Simulation summary

| Crystal | Space group | observed | Theory | Result |
|---|---|---|---|---|
| CsAgTe | Pmma | - | r²SCAN+rVV10 | density 5.16 g/cm³; energy above competing phases 43 meV/atom; cohesive energy 2.88 eV/atom |
| TlBiO2 | C2/c | - | r²SCAN+rVV10 | density 9.05 g/cm³; energy above competing phases 31 meV/atom; cohesive energy 3.73 eV/atom |
| RbPd₂As₂ | C2/m | - | r²SCAN+rVV10 | density 6.11 g/cm³; energy above competing phases -12 meV/atom; cohesive energy 3.68 eV/atom; states at Fermi level 0.28 per eV per atom |
| LiMgRhPd | P3m1 | - | r²SCAN | density 6.86 g/cm³; energy above competing phases 153 meV/atom; cohesive energy 3.52 eV/atom; states at Fermi level 0.37 per eV per atom |
| KOCN | Pnma | - | r²SCAN | density 1.72 g/cm³; cohesive energy 5.10 eV/atom |
| Sc2GeSi2 | Pmmn | - | r²SCAN | density 4.05 g/cm³; energy above competing phases 49 meV/atom; cohesive energy 4.91 eV/atom; states at Fermi level 0.55 per eV per atom |
| Ac2NiPo6 | Amm2 | - | r²SCAN+rVV10 | density 9.72 g/cm³; energy above competing phases 108 meV/atom; cohesive energy 3.89 eV/atom; states at Fermi level 0.38 per eV per atom |
| BiSI | P4/nmm | BiSI (paraelectric phase I, Pnma): density = 6.6 g/cm³ | r²SCAN+rVV10 | density 6.23 g/cm³; cohesive energy 2.71 eV/atom |